VASP (PBEsol) gives WS₂ grown in a hydrogen ambient (10^−0.5 bar, 675 °C, anion share 0.6) with Nb at a doping level of 10^15.3 cm⁻³ and given a post-growth anneal at 650 °C (remark: hydrogen from H2 or its compound with the anion, whichever gives it the lower chemical potential; an upper limit) a log₁₀ of the charge carried by compensating defects in e per cm³ of 12.

Our DFT code (r2SCAN) predicts that gallium-doped germanium with a dopant concentration of 10^20.35 cm⁻³, grown at 450 °C under a hydrogen partial pressure of 10^−3.5 bar (remark: an upper limit) has a log₁₀ of the charge carried by compensating defects in e per cm³ of 12.